First-principles data

PET-OMAD-S (machine-learned potential) gives Si2GeC (space group P-4m2) (remark: doubtful: the cell and its end members may not have kept one structure) a formation energy referenced to the F-43m phases of SiGe and SiC of 369.3 meV per atom.